{"formula": "HfTiSnS6", "case": "neutral S vacancy (site 1 of 2) in a sheet, 36-atom cell, from the pure elements", "xc": "DFT-r2SCAN", "remark": "doubtful: it includes the strain energy of another functional's geometry", "energy of formation [eV]": 1.43}
{"formula": "Ga₄SrBaO₈", "sg": "Imm2, orthorhombic", "case": "Ga-site Pb, site fraction 1/8", "xc": "DFT-PBEsol", "net spin magnetic moment per cell [Bohr magnetons]": 1, "maximum atom-resolved spin moment [Bohr magnetons]": 0.198}
{"formula": "Ta2Co", "sg": "I4/mcm", "case": "Zr substituting for Ta, 1 in 16", "xc": "TM", "D(E) averaged from about 0.4 eV below to about 0.4 eV above E_F [states/eV per atom]": 0.940}
{"formula": "Cs3RbSe12", "sg": "P1", "xc": "DFT-PBEsol", "orientationally averaged effective hole mass (harmonic average) [m0]": 1.747, "formation energy referenced to the P1̄ phases of CsSe₃ and RbSe₃ [meV per atom]": 1.002}